First-principles data

## Cd₃HgS₄ in P4̄3m, antimony-for-sulfur substitution
the study of a defect (r2SCAN+rVV10, against HSE06's band edges, with one trapped carrier's self-interaction removed) results
energy of formation of the defect with the Fermi energy at the gap centre, in the growth limit that favours it: 2.14 eV

## hexagonal BN, thallium-for-boron substitution
the study of a defect (r2SCAN+rVV10, against HSE06's band edges) results
energy of formation of the defect with the Fermi energy at the gap centre, in the growth limit that favours it: 7.87 eV